Computed values

| Compound | System | Theory | Remark | Result |
|---|---|---|---|---|
| amorphous Ni60Nb40 with one added Be atom | relaxed from the largest voids, mean over sites | DFT (r2SCAN) | a learned potential made the glass | local magnetic moment of Be in the relaxed position 0 μ_B; distance from Be to its nearest neighbor at rest 2.10 angstrom |
| amorphous W64B20N16 with one added Be atom | relaxed from the largest voids, mean over sites | DFT (r2SCAN) | a learned potential made the glass | magnetic moment of Be at the saddle point of the lowest-barrier hop 0 μ_B; NN distance of Be (saddle point, lowest-barrier hop) 1.66 angstrom |